Computed values

SnSr4P(101) slab (P4/mmm), d_slab = 17.4 Å by HSE12 (remark: doubtful: it includes the strain energy of another functional's geometry) -> surface energy 0.41 J/m2
InCuCoNb (F-43m) by vdW-DF-cx (remark: doubtful: it includes the strain energy of another functional's geometry) -> E_f -0.05 eV/atom